Task: estimate the DFT-r2SCAN result for CaCoPN in #129 (remark: metallic, and in good metals electrons carry most of the heat).
Answer: Pugh's ductility index (B/G) 1.62, longitudinal sound velocity 7.65 km/s, speed of sound (transverse waves) 4.45 km/s, vm 4.94 km/s, Debye temperature TD 623 K and minimum lattice thermal conductivity κ_min 1.7 W/m·K

Task: estimate the DFT-r2SCAN result for VNi6Si in P4/mmm (remark: metallic, and in good metals electrons carry most of the heat).
Answer: Pugh's ductility index (B/G) 2.13, longitudinal sound velocity 6.78 km/s, speed of sound (transverse waves) 3.65 km/s, vm 4.07 km/s, Debye temperature TD 551 K and minimum lattice thermal conductivity κ_min 1.6 W/m·K

Q: What does DFT-r2SCAN give for SrCu₂F₈ in #82?
A: The Pugh's ductility index (B/G) is 3.70, the longitudinal sound velocity is 3.39 km/s, the speed of sound (transverse waves) is 1.51 km/s, the vm is 1.71 km/s, the Debye temperature TD is 216 K and the minimum lattice thermal conductivity κ_min is 0.65 W/m·K.

Q: What does DFT-r2SCAN give for YCu₃S₃ in #162?
A: The Pugh's ductility index (B/G) is 2.26, the longitudinal sound velocity is 5.19 km/s, the speed of sound (transverse waves) is 2.74 km/s, the vm is 3.06 km/s, the Debye temperature TD is 352 K and the minimum lattice thermal conductivity κ_min is 0.88 W/m·K.